Calculated properties

| crystal | symmetry | case | method | areal ballistic conductance for transport normal to the (001) plane [×10¹⁵ S/m²] | areal ballistic conductance for transport normal to the (100) plane [×10¹⁵ S/m²] | areal ballistic conductance for transport normal to the (010) plane [×10¹⁵ S/m²] | areal ballistic conductance for transport normal to the (110) plane [×10¹⁵ S/m²] | areal ballistic conductance for transport normal to the (101) plane [×10¹⁵ S/m²] | areal ballistic conductance for transport normal to the (011) plane [×10¹⁵ S/m²] |
|---|---|---|---|---|---|---|---|---|---|
| Ba3Ge5 | Cmcm, #63 | structure optimized with r2SCAN, axes chosen so that c > a > b | HSE06 | 0.213 | 0.184 | 0.184 | 0.200 | 0.210 | 0.210 |